First-principles data

H-terminated 4H-SiC(0001̄) (one H per top C atom) after adsorption of 24.4 O per nm², removal of one surface atom as CO2(g), lateral cell area of 0.98 nm² / HSE06//r2SCAN+rVV10 (remark: not checked against measurements; a rebuilt layer, which a real surface needn't reach; an upper bound; on the hexagonally stacked one of this polytype's two terraces) / removal energy of the most easily removed site found, with surface species providing any ligands: 5.06 eV